Computed values

crystal, symmetry, theory, result
hexagonal Sn₆Ni₆Sc, No. 191, r2SCAN, ⟨ε2^inter⟩ (800–2500 nm) 32
rhombohedral Fe₂MgBiO₆, No. 146, r2SCAN+U, size of the Mg NMR quadrupolar coupling CQ 2.51 MHz; highest nuclear quadrupole resonance frequency of magnesium 0.753 MHz